| Crystal | Space group | Case | Theory | Energy barrier E_mig for migration confined to the ion's own sites [eV] |
|---|---|---|---|---|
| MgCd3Te4 | P-43m, no. 215 | Mg vacancy migration, ion charge: 2, path: the easiest | r2SCAN+rVV10 on a learned potential's paths | 1.30 |
| Cd3ZnTe4 | P-43m, no. 215 | Zn vacancy migration, ion charge: 2, path: the easiest | r2SCAN+rVV10 on a learned potential's paths | 1.32 |
| In7AlAs8 | F-43m, no. 216 | Al vacancy migration, ion charge: 3, path: the easiest | r2SCAN+rVV10 on a learned potential's paths | 4.03 |
| In3AlAs4 | P-43m, no. 215 | Al vacancy migration, ion charge: 3, path: the easiest | HSE06 on a learned potential's paths | 2.77 |